Calculated properties

amorphous InGaZnO4, Zn atom (bonded to 4 O; 3.78 Å from the defect) at interstitial H (charge -1; as H on metal; nearest metals Zn at 1.7 Å, Zn at 1.7 Å, In at 2.6 Å, Ga at 3.3 Å and Zn at 3.3 Å) | r2SCAN (remark: such values missed their lab check; a learned potential made the glass; usually not the lowest form at this charge) | ⁶⁷Zn NMR quadrupolar coupling parameter C_Q -28.1 MHz | asymmetry parameter of the nuclear quadrupole interaction 0.35
amorphous gallium-zinc oxide (1:2 Ga:Zn), Zn atom (bonded to 4 O; 3.13 Å from the defect) at interstitial H (charge -1; as H on metal; nearest metals Zn at 1.7 Å, Zn at 1.7 Å, Zn at 2.8 Å, Ga at 2.8 Å and Zn at 3.1 Å) | LAK on r2SCAN geometries (remark: such values missed their lab check; a learned potential made the glass; usually not the lowest form at this charge) | ⁶⁷Zn NMR quadrupolar coupling parameter C_Q 31.5 MHz